Simulation summary

We ran r²SCAN+rVV10 on the (100) face of Zr2TeO6 [C2/c, no. 15] and found that its γ_surf is 0.28 J m-2.
When the (001) face of CaLaSi2 [Pmmn, no. 59] (another cut) is calculated with DFT-r2SCAN, the γ_surf is 0.70 J m-2.
We ran DFT-PBE on the (100) face of Cs4LiSiO4 [I-4, no. 82] and found that its γ_surf is 0.04 J m-2.
When the (01-12) face of SrGe2 [P-3m1, no. 164] is calculated with DFT-PBE, the γ_surf is 0.68 J m-2.
When the (100) face of RaCuSi [P2_13, no. 198] is calculated with DFT-r2SCAN, the γ_surf is 0.65 J m-2.
When the (101) face of CrIr [Pmma, no. 51] (no spin) is calculated with DFT-PBE, the γ_surf is 2.84 J m-2.
We ran r²SCAN+rVV10 on the (100) face of orthorhombic Ca2Si [Pnma, no. 62] and found that its γ_surf is 0.85 J m-2.
When the (0001) face of La2Ir3Pt [R-3m, no. 166] (another cut) is calculated with DFT-r2SCAN, the γ_surf is 1.61 J m-2.
When the (101) face of CaThIr [Pnma, no. 62] is calculated with r²SCAN+rVV10, the γ_surf is 1.04 J m-2.
When the (0001) face of K2Pd3As [P6_3/mmc, no. 194] is calculated with DFT-r2SCAN, the γ_surf is 0.25 J m-2.
When the (110) face of ordered K0.875Li0.125ScCl2F2 [C2, no. 5] is calculated with DFT-r2SCAN (remark: perhaps lowered by a distortion), the γ_surf is 0.42 J m-2.
We ran r²SCAN+rVV10 on the (103) surface of ThPtSi [I41md] and found that its γ_surf is 1.87 J m-2.
We ran DFT-r2SCAN on the (100) face of ErPt2Si2 [I4/mmm, no. 139] and found that its γ_surf is 1.38 J m-2.
We ran r²SCAN+rVV10 on the (211) face of Ba3AuN [Pm-3m, no. 221] (another cut) (remark: perhaps lowered by a distortion) and found that its γ_surf is 0.41 J m-2.
We ran vdW-DF-cx on the (100) surface of MgSnI4 [C2/m] and found that its γ_surf is 0.11 J m-2.
When the (01-11) face of TiW2Os3N2 [P-3m1, no. 164] is calculated with DFT-r2SCAN, the γ_surf is 3.06 J m-2.
We ran DFT-PBE on the (210) face of CdTe (another cut) and found that its γ_surf is 0.37 J m-2.
When the (112) face of TaAs [I4_1md, no. 109] is calculated with r²SCAN+rVV10, the γ_surf is 2.29 J m-2.
When the (103) surface of CeIr2Be2 [I4/mmm] is calculated with DFT-r2SCAN, the γ_surf is 1.49 J m-2.
When the (331) face of Heusler ScCu2Al is calculated with DFT-PBE, the γ_surf is 1.54 J m-2.
When the (001) face of TiPt2 [I4/mmm, no. 139] is calculated with DFT-r2SCAN, the γ_surf is 1.90 J m-2.
We ran DFT-PBE on the (010) face of Li2BaLaGe3 [Cmcm, no. 63] and found that its γ_surf is 0.68 J m-2.
We ran r²SCAN+rVV10 on the (110) face of AlSbO4 [I4_1md, no. 109] and found that its γ_surf is 1.73 J m-2.
When the (111) face of Ac3Sn [Pm-3m, no. 221] is calculated with DFT-PBE, the γ_surf is 0.66 J m-2.
We ran DFT-r2SCAN on the (110) surface of K2Mg2(SO4)3 [P213] and found that its γ_surf is 0.73 J m-2.
We ran DFT-r2SCAN on the (0001) face of tetradymite-type Hf2PTe2 [R-3m, no. 166] and found that its γ_surf is 0.04 J m-2.
When the (100) face of CaDySi [Pnma, no. 62] is calculated with DFT-r2SCAN, the γ_surf is 0.87 J m-2.
We ran DFT-r2SCAN on the (11-1) surface of CoAl3O6 [P2] (no spin) and found that its γ_surf is 1.93 J m-2.
We ran DFT-r2SCAN on the (0001) surface of CsLa2H2S2 [P-3m1] and found that its γ_surf is 0.41 J m-2.
When the (100) face of c-Zr3N4 [I-43d, no. 220] is calculated with r²SCAN+rVV10, the γ_surf is 2.42 J m-2.
We ran r²SCAN+rVV10 on the (0001) face of RePd [P-6m2, no. 187] and found that its γ_surf is 2.62 J m-2.
We ran DFT-r2SCAN on the (311) face of rock-salt VH [Fm-3m, no. 225] and found that its γ_surf is 1.84 J m-2.